SCAN0 predicts that Sr2LaNbO6 (C2/m) has a computed band-gap energy of 5.79 eV.
r2SCAN meta-GGA predicts that Rh5Pb3 (Cmmm) has a computed band-gap energy of 0.00 eV.
HSE06+D3 gives HfNa2I6 (R-3, No. 148) a computed band-gap energy of 3.19 eV.
HSE06 hybrid DFT predicts that BaAg2SiS2Te2 (C2) (+2.4% biaxial strain in the (001) plane, other dimensions held) has a computed band-gap energy of 1.86 eV.
vdW-DF3-opt2 gives wurtzite-stannite Cu2HgGeS4 (Pmn21) a computed band-gap energy of 0.00 eV. In experiments on it, the band gap is 1.6 eV (high-temperature orthorhombic).
PBE0-1/3 predicts that PbSnMg2S2Se2 (Cm, No. 8) has a computed band-gap energy of 2.51 eV.
HSE06 hybrid DFT predicts that PtWHf2 (Fm-3m, No. 225) has a computed band-gap energy of 0.00 eV.
HSE06 hybrid DFT predicts that Pt2PdSb2 (R-3m, No. 166) (uniaxial strain ε = +2% along [1-100]) has a computed band-gap energy of 0.00 eV.
HSE06 hybrid DFT gives MnCr2 (Cmcm, No. 63) (+0.8% (010) biaxial strain) a computed band-gap energy of 0.00 eV.
r2SCAN+D3(BJ)-ATM+SOC predicts that CdS (P42/mnm) has a computed band-gap energy of 1.71 eV. Measurements on CdS (phase not stated) find a band gap of 2.42 eV (direct, bulk).
HSE06 hybrid DFT predicts that Hg2TiSe2S2 (Fmm2) has a computed band-gap energy of 1.52 eV.
HSEsol gives AlMg2In3Y3La3 (Imm2, No. 44) a computed band-gap energy of 0.00 eV.
HSE06 hybrid DFT gives Mg2Zn2S3Se (P3m1) (+2% uniaxial strain along [11-20], other dimensions held) a computed band-gap energy of 2.84 eV.
BEEF-vdW gives AgAl (Cmme) a computed band-gap energy of 0.00 eV.
r2SCAN+D3(BJ)+SOC predicts that CuPtW (P4/nmm, No. 129) has a computed band-gap energy of 0.00 eV.
HSE06 hybrid DFT gives InAgSe2 (P2/m) a computed band-gap energy of 0.63 eV. In experiments on InAgSe2 (chalcopyrite, I-42d), the band gap is 1.24 eV.